Simulation summary

crystal	symmetry	method	maximum local magnetic moment [μB]	Js [T]	magnitude of the spin polarisation P at the Fermi energy [%]
hexagonal dicobalt arsenide (Co₂As)	P6̄2m, no. 189	r2SCAN meta-GGA	1.66	0.36	13